Computed values

CaCu2Sb2O4Se2 (P-1), P substituting for Se, 1 in 8; HSE06+D3(BJ) (remark: doubtful); substitutional energy 1.4 eV
monoclinic RuCoNi6Si8 (#6), Ge atom occupying a Si lattice site (site 7 of 8), substituted fraction x = 1/16; rev-vdW-DF2 (remark: doubtful: it includes the strain energy of another functional's geometry); substitutional energy 0.6 eV
Nb4GeC2Sb (P-6m2), Al substituting for Ge, 1 in 4; PBEsol; substitutional energy 0.5 eV
monoclinic Sr2Zn2As3 (#12), Cd atom occupying a Zn lattice site (site 1 of 2), substituted fraction x = 1/12; r2SCAN; substitutional energy 0.2 eV
Mg3HfIn4 (C2/m), Pb substituting for Mg (next to 4 Hf and 8 In), 1 in 12; HSE06; substitutional energy 0.6 eV
BaLaTi2O6 (P4/mmm), Sr substituting for Ba, 1 in 4; HSE06; substitutional energy -0.1 eV
rhombohedral ordered Sn0.3Ge0.1Si0.6 (#160), Bi atom occupying a Sn lattice site (site 2 of 3), substituted fraction x = 1/12; HSE06; substitutional energy 1.2 eV
Ti2Ga (I4/mmm), Al substituting for Ga, 1 in 9; BEEF-vdW (remark: doubtful: it includes the strain energy of another functional's geometry); substitutional energy 0.2 eV
rhombohedral Ti4MnSe8 (#166), Sn atom occupying a Ti lattice site (site 2 of 2), substituted fraction x = 1/16; PBEsol (remark: doubtful); substitutional energy 2.8 eV
orthorhombic AgSn5 (#69), Cd atom occupying an Ag lattice site, substituted fraction x = 1/4; HSE06; substitutional energy 0.2 eV
cubic BaFeAl3 (#221), Mn atom occupying a Fe lattice site, substituted fraction x = 1/7; PBEsol; substitutional energy 0.4 eV
Sn4AsTe7 (P-3m1), S substituting for Te (site 4 of 4), 1 in 21; rVV10; substitutional energy 0.0 eV